ZrNbC₂ in No. 166, Se at infinite dilution
functional: DFT (r2SCAN)
heat of solution of Se on C's site: 1.46 eV
heat of solution of Se on C's site at saturation: 3.00 eV
change of volume by one atom of Se on C's site: 14.8 Å³